Calculated properties

monoclinic hafnium dioxide, v_{Hf}, total spin moment of 1 μB in the -1 charge state and 0 μB in the -2 charge state, with a metastable structure in the -1 charge state
functional: HISS
remark: one charge is never the lowest (negative U); the host also self-traps holes; such barriers missed their lab check, and real ones can be far lower
Marcus barrier height for hole trapping at the defect with charge -2: 0.12 eV

c-silicon, Sn_{Si}–Pt_{Si} pair, total magnetization (μB): 0 for q = +2, 1 for q = +1
functional: r2SCAN
remark: one charge would lose its carrier to a band; such barriers missed their lab check, and real ones can be far lower
nonradiative electron capture barrier in the Marcus approximation, charge state +2 before capture: 1.63 eV
hole capture barrier Eb (classical, CCD, initial charge state q = +1): 0.07 eV
Marcus barrier height for hole trapping at the defect with charge +1: 0.07 eV